First-principles data

Compound; Space group; Functional; Result
KZnP; P63/mmc; HSE06; calculated lowest direct bandgap 1.706 eV
CuCoPd2As2; P-4m2, no. 115; HSE06; atomic volume 14.8 A^3/atom
LaSc2Zn; P4/mmm, no. 123; optB88-vdW; calculated electronic band gap 0.00 eV
Mo3B4; Immm; PBEsol; minimum optical phonon frequency ω_min at the Γ point (imaginary modes negative) 104.3 cm^-1